1. MgZn2Te3 (Cc, monoclinic): r2SCAN+rVV10 and r2SCAN C11 77.9 GPa, C12 34.7 GPa, C13 28.7 GPa, C22 78.4 GPa, C23 29.5 GPa, C33 82.3 GPa
2. SrYAgTe2Se (Cmcm, orthorhombic), holes in the valence band: HSE06 + SOC Seebeck coefficient at 900 K and a carrier concentration of 1e+18 cm⁻³ 604 uV/K, Seebeck coefficient at 900 K and a carrier concentration of 1e+19 cm⁻³ 407 uV/K, Seebeck coefficient at 900 K and a carrier concentration of 1e+20 cm⁻³ 220 uV/K, Seebeck coefficient at 900 K and a carrier concentration of 1e+21 cm⁻³ 77 uV/K
3. dolomite CaMg(CO3)2: DFT (r2SCAN) vibrational free energy at 50 K 106 meV/atom, vibrational free energy at 100 K 105 meV/atom, vibrational free energy at 200 K 98 meV/atom, vibrational free energy at 298 K 85 meV/atom, vibrational free energy at 600 K 16 meV/atom, vibrational free energy at 1000 K -125 meV/atom
4. ordered Sr0.25Ca0.75O (Pm-3m, cubic), electrons as charge carriers: HSE06 + SOC Seebeck coefficient at 900 K and a carrier concentration of 1e+18 cm⁻³ -668 uV/K, Seebeck coefficient at 900 K and a carrier concentration of 1e+19 cm⁻³ -470 uV/K, Seebeck coefficient at 900 K and a carrier concentration of 1e+20 cm⁻³ -275 uV/K, Seebeck coefficient at 900 K and a carrier concentration of 1e+21 cm⁻³ -106 uV/K
5. Ag2CuPTe4 (I-4, tetragonal): r2SCAN + SOC (remark: The undoped crystal's own electrons and holes change the coefficient by 10 μV/K or more up to 10¹⁹ per cm³ at 300 K, up to 10²⁰ at 600 K and up to 10²⁰ at 900 K, and the second set's often at heavier doping and lower temperature too. Those values hang on the overlap, and on giving electrons and holes the same relaxation time. r2SCAN can close a real gap. HSE06 gives these bands a gap of 0.37 eV) intrinsic carrier concentration at room temperature 1.2e+19 cm⁻³, intrinsic carrier concentration at 600 K 3.4e+19 cm⁻³, intrinsic carrier concentration at 900 K 7.7e+19 cm⁻³
6. BaSr2Y6O12 (P-6, hexagonal): DFT (r2SCAN) largest squared electromechanical coupling factor for thickness-shear vibration 0.4 %, highest transverse thin-film piezoelectric coefficient e_31,f 0.31 C/m2, max. energy harvesting FoM 0.45 GPa
7. Rb2PbTh2Te6 (C2/m, monoclinic), temp. 300 K: r2SCAN+rVV10 median phonon group velocity (heat-carrying modes, minimum-κ direction) 0.71 km s⁻¹, median relaxation time of heat-carrying phonons along the lowest-κ direction 15 ps
8. Ca3FeRhO6 (R-3c, rhombohedral), temp. 600 K: r2SCAN+U κ_L 2.5 W/m-K, κ_L (isotopically pure) 2.6 W/m-K, κ_L at 100 nm grain size 2.4 W/m-K, lattice thermal diffusivity 0.77 mm²/s, ρc_v 3.30 MJ/(m³ K), anharmonic phonon linewidth as a percentage of phonon frequency (weighted by heat capacity) 6.9
9. YInF6 (Fm-3m), electrons: HSE06 + SOC Seebeck coefficient at 600 K and a carrier concentration of 1e+18 cm⁻³ -528 uV/K, Seebeck coefficient at 600 K and a carrier concentration of 1e+19 cm⁻³ -331 uV/K, Seebeck coefficient at 600 K and a carrier concentration of 1e+20 cm⁻³ -150 uV/K, Seebeck coefficient at 600 K and a carrier concentration of 1e+21 cm⁻³ -41 uV/K
10. Ga2Te2Se (Cc), holes: r2SCAN + SOC Seebeck coefficient at 600 K and a carrier concentration of 1e+18 cm⁻³ 553 uV/K, Seebeck coefficient at 600 K and a carrier concentration of 1e+19 cm⁻³ 358 uV/K, Seebeck coefficient at 600 K and a carrier concentration of 1e+20 cm⁻³ 190 uV/K, Seebeck coefficient at 600 K and a carrier concentration of 1e+21 cm⁻³ 74 uV/K
11. SrAu2Al2 (P4/nmm): PBEsol + SOC a-axis resistivity at room temperature 24 μΩ·cm, resistivity parallel to c at room temperature 72 μΩ·cm
12. cubic K2PtBr6, electrons as charge carriers: HSE06 + SOC maximum power factor divided by relaxation time at room temperature 8.0 ×10¹⁰ W/(m K² s), maximum power factor divided by relaxation time at 600 K 21 ×10¹⁰ W/(m K² s), maximum power factor divided by relaxation time at 900 K 34 ×10¹⁰ W/(m K² s)
13. ordered Hg0.5Cd0.5Se (P-4m2, tetragonal), temp. 300 K: r2SCAN+rVV10 100 × F_cubic/F_harmonic at classical thermal displacements 25, percent of heat-carrying phonon scattering due to four-phonon processes 49, percentage of κ_lat carried by phonon coherences 11
14. pyrite-type SnO2, temp. 300 K: DFT (r2SCAN) phonon frequency below which 50% of the heat is carried 89 cm^-1, phonon frequency below which 90% of the heat is carried 216 cm^-1
15. KLaGeSe4 (P21, monoclinic): r2SCAN and r2SCAN+rVV10 (remark: signs depend on the cell's orientation) ionic part of the EO coefficient r22 -1.37 pm/V, ionic part of the EO coefficient r32 0.97 pm/V, ionic part of the EO coefficient r52 -0.88 pm/V, ionic part of the EO coefficient r12 0.24 pm/V, ionic part of the EO coefficient r61 0.18 pm/V, ionic part of the EO coefficient r43 0.05 pm/V
16. CoGa2Al6 (P-62m, hexagonal): DFT (r2SCAN) a-axis resistivity at room temperature 26 μΩ·cm, resistivity parallel to c at room temperature 14 μΩ·cm
17. Sr4Ru4O11 (P1, triclinic): DFT (r2SCAN) magnetic polarization J 0.38 T, spin polarisation at the Fermi level -100 %
18. K2NaGaAs2 (Ibam): HSE06 + SOC intrinsic carrier concentration at 900 K 3.4e+15 cm⁻³
19. BaAg2SnTe3S (P1, triclinic): r2SCAN and r2SCAN+rVV10 ω_LO,max 339 cm^-1
20. Ag3Hg2In3Te8 (P-4, tetragonal), holes in the valence band: HSE06 + SOC maximum power factor divided by relaxation time at room temperature 4.9 ×10¹⁰ W/(m K² s), maximum power factor divided by relaxation time at 600 K 14 ×10¹⁰ W/(m K² s), maximum power factor divided by relaxation time at 900 K 24 ×10¹⁰ W/(m K² s)
21. CaYF5 (C2/c): hybrid DFT (HSE06) electronic contribution to the dielectric constant 2.31, optical refractive index 1.52, refractive index anisotropy (Δn) 0.028, sub-gap reflectivity R 0.042, electronic part of the polarisability (α_el) 6.41 Å³ per formula unit
22. In2SiTe (I-42d, tetragonal): r2SCAN+rVV10 largest phonon frequency in the Brillouin zone 367 cm^-1, highest Γ-point LO phonon wavenumber 367 cm^-1, average phonon frequency ⟨ω⟩ 154 cm^-1, Debye characteristic temperature from the first moment of the phonon spectrum 295 K, largest gap in the phonon spectrum 132 cm^-1, ZPE 28.6 meV/atom
23. YbClF (P4/nmm): DFT (r2SCAN) percentage lattice strain Δa/a at 1% volume dilatation 0.29, axial strain ε_c (%) at a volume strain of 1% 0.43
24. CaTi2O5 (Cmcm, orthorhombic): hybrid DFT (HSE06) electronic contribution to the dielectric constant 3.21, optical refractive index 1.79, refractive index anisotropy (Δn) 0.036, sub-gap reflectivity R 0.081, electronic part of the polarisability (α_el) 12.0 Å³ per formula unit